a C dangling bond (backed by three C, a C on a Si site of the top layer) with added S near the interface of SiO2 on the polar faces of 4H-SiC (model 4), 1.1 Å into the 4H-SiC from interface 1, the Si face, (0001), of 4H-SiC against SiO2
functional: DFT (r2SCAN)
remark: one site in one model; a lower structure may be missing; its depth differs with its charge; the same calculation in HSE06 missed its lab check
position of the 0/-1 charge transition level relative to the valence-band maximum of 4H-SiC: 1.73 eV

magnesium aluminum oxide spinel (Fd-3m, #227), W at an interstitial site
functional: hybrid DFT (HSE06)
remark: a lower state may be missing; spin-orbit coupling matters here, and is left out; less sure for a partly filled d or f shell; a charge may not be stable; the host's gap may be too narrow; this method missed its lab check
(+2/+1) CTL above the VBM: 5.48 eV
(+2/+1) CTL below the CBM: 1.71 eV
(+1/0) CTL above the VBM: 5.60 eV
(+1/0) CTL below the CBM: 1.58 eV
(−2/−3) CTL above the VBM: 7.17 eV
(−2/−3) CTL below the CBM: 0.01 eV

O vacancy with added H and OH near the interface of amorphous SiO2 on monolayer MoS2, 1.8 Å into the amorphous SiO2 from interface 1
functional: HSE06+D3(BJ)
remark: one site in one model; a lower structure may be missing; not checked against measurements
binding energy (positive if bound) relative to a free H atom and a free OH radical (charge 0 before and after): 8.10 eV
binding energy (positive if bound) relative to a free H atom and a free OH radical (Fermi level at mid-gap of monolayer MoS2): 8.10 eV
binding energy (positive if bound) relative to a free H atom and a free OH radical (Fermi level at the CBM of monolayer MoS2): 8.10 eV

α-quartz SiO2(0001) surface with 9.7 geminal OH groups per nm², etch step (*O)2SiF2 + HF(g) + MeOH(g) → (*O)SiF3 + *OH + CH3OH(g) (HF breaking the Si-O back bond, with MeOH as the proton's relay), 1.44 nm² cell
functional: rev-vdW-DF2//r2SCAN+rVV10
remark: r2SCAN+rVV10 missed its lab check on barriers; a higher saddle may lie on the way; a lower path may exist
activation energy E_a with respect to the adsorbed reactant state: 1.66 eV
energy of the transition state with respect to the infinitely separated reactants: 0.20 eV
transition-state energy relative to the adsorbed products: 0.61 eV
overall activation energy (maximum energy rise from any state to any later state, desorption included): 1.66 eV